First-principles data

We ran r²SCAN+U on triclinic Ba8Ca8F56Mo7Te in P1 and found that its formation enthalpy is -3.59 eV atom⁻¹.
When monoclinic B5Ir3Ta2 in C2/m is calculated with DFT-r2SCAN, the formation enthalpy is -0.32 eV atom⁻¹.